DFT results

When rhombohedral Cs4KLiFe2F12 in R-3m, #166 is calculated with DFT-HSE06, the theoretical bandgap energy is 5.37 eV.